compound	symmetry	case	theory	calculated lowest direct bandgap [eV]
barium hexafluoroplumbate	No. 148	-	LAK	3.995
SrPbLaTaO6	Cm	-	OFR2	3.392
Cs2PbZn2Te4	No. 12	-	HSE06	1.774
PbZn3Se2STe	No. 8	on the lattice of CdZn3Se2STe	PBEsol+D3	1.174
CaMg2Ga2N4	No. 8	-	DD-PBE0+SOC	3.042
CsRbTe	No. 131	-	HSE06	2.554
Mg2ZnO3	No. 139	+0.8% uniaxial strain along [001]	HSE06	5.143
Ba2SF2	No. 164	-	HSE06	4.579